Computed values

We ran HSE06 on vanadium on W's site beside an adatom of H in free-standing monolayer 2H-WSe2 (remark: the same atoms are lower as another defect; not checked against measurements) and found that its complex binding energy for neutral defects (> 0 is attractive) is 1.46 eV.
When W on Mo's site beside a vacancy of S in free-standing monolayer 2H-MoS2 is calculated with HSE06 (remark: not checked against measurements), the complex binding energy for neutral defects (> 0 is attractive) is -0.02 eV.